Computed values

- clean Co(0001), Cl atom (bonded to 3 Co of the surface; one of 2 alike) of reacted Si(nPr)Cl3 (split into C3H7ClSi (on Co) and 2 × Cl (on Co)), areal coverage of 1.19 per square nanometer: r²SCAN ΔSCF on r²SCAN+rVV10 geometries (remark: not checked against measurements; other products may be lower) core-level Cl 2p3/2 binding-energy shift (relative to Cl bonded to Si in gaseous Si(nPr)Cl3, after adding the adsorbate-free surface's work function) -2.43 eV, initial-state part of the Cl 2p3/2 shift (relative to Cl bonded to Si in gaseous Si(nPr)Cl3, after adding the adsorbate-free surface's work function) 0.72 eV, final-state (screening) part of the Cl 2p3/2 shift (relative to Cl bonded to Si in gaseous Si(nPr)Cl3, after adding the adsorbate-free surface's work function) -3.15 eV
- [MoO3(C2O4)]²⁻ dissolved in water, distorted trigonal bipyramidal, singlet, ligand bound by 2 carboxyl O; ligand, in any protonation state: oxalate: B3LYP-D4/C-PCM with no outer waters minimum Mo–O_carboxyl bond distance 2.102 Å, longest Mo–O(carboxyl) bond length 2.246 Å, shortest bond length from Mo to oxo 1.735 Å, longest bond length from Mo to oxo 1.742 Å
- clean Si(001)-2×1 with one As atom just underneath the site, reaction SiH3CH3(g) → SiH2CH3* + H* (dissociative adsorption) at the two atoms of one dimer (bare Si and bare Si), 2.36 nm² supercell: r²SCAN+rVV10 zero-point vibrational energy (ZPVE) correction to the TS energy, relative to the separated reactants 0.01 eV, zero-point vibrational contribution to the energy of reaction, with the separated reactants as the zero of energy and the product as the final state 0.05 eV
- an isolated pair of neutral Rb and Lu atoms, lowest electronic state found: scalar-relativistic r²SCAN HOMO energy at 0.35 Å -2.97 eV, HOMO energy at 0.4 Å -2.89 eV, HOMO energy at 0.45 Å -3.05 eV, HOMO energy at 0.5 Å -3.00 eV, HOMO energy at 0.6 Å -3.65 eV, HOMO energy at 0.7 Å -3.68 eV